Calculations on gaseous Hf(OMe)4(thf) (name: tetramethoxo(tetrahydrofuran)hafnium) with ωB97M-V//ωB97X-D3(BJ) (remark: not checked against measurements) yield an IP_vert of 9.24 eV and an adiabatic IP of 8.00 eV.

Calculations on metal–ligand bond cleavage on Rh(211) (Rh(cyclo[C(CHCH₃)CHCHCHCH])(chd)* → Rh(chd)* + cyclo[C(CHCH₃)CHCHCHCH]*) (chd: 1,3-cyclohexadiene) with harmonic transition-state theory on RPBE//rev-vdW-DF2 (remark: an adsorbate's ring lies on the surface, and has nearly left its metal) yield a log10 kf(200 °C) in s⁻¹ of 8.8, a log10 kf(300 °C) in s⁻¹ of 9.4 and a log10 kf(400 °C) in s⁻¹ of 9.9.

Calculations on the reaction IrCl(CO)3* → IrCl(CO)2* + CO* on Si-terminated IrSi(011) (axes b < a < c) precovered with 19.1 Ir per nm² (A = 1.57 nm²) with rev-vdW-DF2 (remark: this method missed its lab check on clean surfaces' barriers) yield an apparent activation barrier, referenced to the gas-phase reactant of -3.53 eV.

With HSE06, we obtain for fluorine incorporated on the oxygen sublattice neighboring an interstitial hydrogen atom in rock-salt MgO (charge +1, spin 1/2, about C3v symmetry, nucleus: F with 1 H at 1.98 Å and 3 Mg at 2.05 Å, part of the defect, 1.98 Å from the atom with the most spin) (remark: this charge is never the stable one) a Voronoi atomic spin population ρ of 0.049 electrons, a s-projected spin magnetization within the atom's PAW sphere of 0.005 electrons and a net p-electron spin within the atom's projector augmented-wave sphere of 0.039 electrons.

With HSE06 on r2SCAN geometries, we obtain for interstitial gold atom at a 90° Shockley partial dislocation in Si [Fd3̄m] (Burgers vector 1/6⟨112⟩, line along ⟨110⟩, glide plane (111), core structure: glide set, with the double-period reconstruction, one defect per 15.4 Å of line) (remark: the same calculation in r2SCAN missed its lab check) a dislocation binding energy for a Fermi level 0.09 eV above the valence band maximum, positive if attractive of 1.45 eV and a dislocation binding energy for a Fermi level 0.97 eV above the valence band maximum, positive if attractive of 1.70 eV.

Calculations on a Cl atom (bonded to C of the surface) of reacted AlCl3 (split into AlCl2 (on O) and CH3Cl (with CH3 from the slab, with no bond to the surface)) on low-cristobalite SiO₂(101) covered with OCH₃ at an areal density of 4.9 nm⁻² (areal coverage of 0.61 per square nanometer) with PBEsol ΔSCF on r2SCAN+rVV10 geometries (remark: its lab check passed, but had no case like this; other products may be lower) yield a BE(Cl 2p3/2) relative to E_vac of the surface prior to adsorption (single-line experimental calibration) of 204.37 eV.

With HISS, we obtain for O vacancy near the amorphous HfO₂/amorphous In₂O₃ interface (mixed Hf/In coordination (1 Hf, 2 In), 0.6 Å inside a-In₂O₃ from interface 1) (remark: one site in one model; a metastable level in HSE06; the glass itself may hold the carrier; the same calculation in HSE06 missed its lab check) a (+1/0) charge transition level above the VBM of amorphous In₂O₃ of 2.45 eV.

With DD-PBE0 on HSE06 geometries, we obtain for niobium incorporated on the zirconium sublattice neighboring silicon incorporated on the zirconium sublattice in monoclinic ZrO₂ [P2₁/c] (charge 0, spin 1/2, about C1 symmetry, nucleus: Zr with 7 O at 2.03 to 2.36 Å, 3.5 Å from the atom with the most spin) a Voronoi atomic spin population ρ of 0.004 electrons.

Calculations on RuO₄ adsorption on Ge(100)-2×1 with a single Cl on each atom of every dimer (non-dissociative adsorption, θ = 0.78 nm⁻²) with r2SCAN+rVV10 (remark: at best metastable, as a reacted form is lower in r2SCAN+rVV10; a bond of the surface opens) yield a shortest O_ads–Ge_surf bond distance of 1.81 Å and a largest Ru-O bond length change upon adsorption of 0.207 Å.

Calculations on a wurtzite GaN (0001) slab model (space group P63mc, 7 cation layers, no substrate) (2×2 cell, 3 pairs of OH⁻ (+ face) and H⁺ (− face), 1 Ga → In per 35 Å² cell, dopants in the outermost cation plane at the − face) with r2SCAN on r2SCAN+rVV10 geometries (remark: the same calculation in r2SCAN+rVV10 missed its lab check) yield a segregation energy per In atom from the film center, negative if favored of 0.018 eV per In.

With HSE06-D3(BJ)//r2SCAN+rVV10, we obtain for the reaction Al* + F* + SiBr4(g) → AlBr* + SiFBr3(g) at a top Al atom (originally bonded to 3 F and 3 O) on surface-fluorinated α-Al₂O₃(0001), 10.2 F nm⁻² (reconstructed surface, 1.37 nm² cell) (remark: not checked against measurements; the surface has many rebuilt forms, and lower ones may exist) a reaction energy for uptake of the ligand of -0.66 eV.

Calculations on the Ga₂Te₃/Ga₂Te₃ bilayer with α-In₂Se₃-type layers, sixfold sides facing each other and stacking sequence AbBcA BaCcB (stacking listed bottom to top, anions in uppercase) with r2SCAN+rVV10 (remark: not checked against measurements; a layer's own planes slip at some shifts, so it may keep its form only by symmetry) yield a perpendicular distance between facing atomic planes of neighbouring layers of 3.353 Å, a ΔV (top vacuum − bottom vacuum) of 71.7 mV, an interlayer C-mode frequency (rigid-layer approximation) of 11.4 cm^-1, a LB mode frequency (rigid-layer approximation) of 18.7 cm^-1, an average electrostatic potential at the top-layer atoms relative to the bottom-layer atoms of 68.2 mV and a 2D electron density lost by the bottom layer to the top layer of -1.47 ×10¹² cm⁻².

Calculations on an Al vacancy near the interface of Si3N4 on the polar faces of Al0.25Ga0.75N (3.9 Å into the Al0.25Ga0.75N from interface 2, the N face, (000-1), of Al0.25Ga0.75N against Si3N4, at a site bonded to 4 N) with TASK (remark: one site in one model; a nearby site is lower; a lower state of another sort isn't counted; the same calculation in HSE06 missed its lab check) yield a disproportionation energy U_eff for 2 D^q → D^(q+1) + D^(q−1), q = -1 of 0.59 eV.

Calculations on a single Ag atom adsorbed on the Cu(110) surface at a biaxial tensile strain of 3% with r2SCAN+rVV10 (remark: this method missed its lab check on metal adatoms) yield an energy change on adsorbing an isolated atom on the surface (negative if bound) of -3.157 eV.

Calculations on the band of the Al-Si stretch of Si bonded to Al and three C (mixed with the motion of the slab's own bonds; 2 modes per cell) at the reacting site before the step SiMe3* → SiMe2* + Me* (earlier: SiMe3(NMe2) dissociates at its bond to NMe2) on bare (111)-oriented Al (simulation cell of 1.1 nm²) with PBEsol (remark: not checked against measurements) yield an integrated IR absorption intensity per cell, polarised along the surface normal of 1.3 km/mol.

Calculations on an O atom (neighbours Zn at 2.03 Å (which has 4 O), Zn at 2.09 Å (4 O), In at 2.10 Å (6 O), In at 2.20 Å (6 O)) in amorphous phase of In-Ga-Zn-O with 4:2:3 cation stoichiometry (pristine, quenched model 5, 1 eV broadening, energies calibrated against the measured ZnO peak) with r2SCAN with a full core hole (remark: such values missed their lab check; a learned potential made the glass) yield an onset energy of the oxygen K-edge NEXAFS spectrum at the 0.25 Mb level of 531.78 eV, an E_centroid (O K-edge XAS, 528–548 eV) of 538.24 eV, an O K-edge XAS peak position (1st of 2 peaks) of 533.8 eV and a hν at the 2nd of 2 O K-edge absorption maxima of 538.2 eV.